Compound & Symmetry & System & Theory & Remark & Electron work function [eV] \\
\hline
MgHf4N5(110) slab & I4/m & thickness t = 10.0 Å & DFT-PBEsol & - & 2.69 \\
Sr4Mg3Al(110) slab & P4/mmm & thickness t = 11.4 Å & DFT-PBEsol & - & 2.76 \\
Ta3Nb8(001) slab & C2/m & thickness t = 18.6 Å & HSE12 & - & 3.74 \\
ZrIrNiAl(110) slab & F-43m & thickness t = 8.8 Å & DFT-PBEsol & - & 4.12 \\
BaZn2Sb2 & - & film with its surfaces parallel to the (100) planes, film thickness ~13 Å, plane indexed on the ordered lattice, Cd replacing the outermost Zn atoms & DFT-PBEsol & - & 3.84 \\
Ta4Mo3(100) slab & C2/m & thickness t = 5.1 Å & DFT-r2SCAN & - & 4.23 \\
NbPd2 & Immm & (010) surface, 11.7 Å film & DFT-HSE06 & - & 4.22 \\
Hf3S2SeTe3 & - & 2D sheet & DFT-PBEsol & doubtful & 4.71 \\
LaAuInGa2 & - & film with its surfaces parallel to the (100) planes, ~9 Å thick ({100} of the parent tetragonal lattice), outermost Ga replaced by Al & DFT-r2SCAN & - & 4.10 \\
Zr4N(110) slab & Cmce & thickness t = 11.1 Å & MS-B86bl & - & 2.87 \\
SrSn5Te6 & C2/m & (010) surface, 6.7 Å film & DFT-r2SCAN & - & 4.67 \\
TiTaAl & - & film with its surfaces parallel to the (10-10) planes, roughly 8 Å in thickness, outermost Al sites occupied by Cd & DFT-r2SCAN & - & 3.80 \\
Sc2AsS(11-20) slab & R-3m & thickness t = 7.5 Å & DFT-HSE06 & - & 3.44 \\
Cr2Rh2C & - & film with its surfaces parallel to the (10-11) planes, film thickness ~9 Å, plane indexed on the ordered lattice, Mo replacing the outermost Cr atoms & DFT-r2SCAN & - & 4.42 \\
ZrTiSe2Te2 & - & neutral Te-on-Se antisite (Te_Se) in a sheet, supercell of 36 atoms & DFT (LDA) & - & 5.29 \\
Ir3Ga2Al(101) slab & P4/mmm & thickness t = 8.6 Å & optB88-vdW & - & 4.20 \\